DFT (r2SCAN) gives Fe solute in Cu at 600 K a ΔG_seg at grain boundaries of -0.144 eV, a grain boundary segregation energy for the lowest-energy site of -0.138 eV and a misfit volume ΔV of 1.30 Å^3. r²SCAN+rVV10 with HSE06 band edges gives F-43m AlAs(110) on P42/mnm Bi2MgO6(110) a hole barrier from AlAs into Bi2MgO6 of 1.56 eV and an electron barrier from Bi2MgO6 into AlAs of 2.48 eV.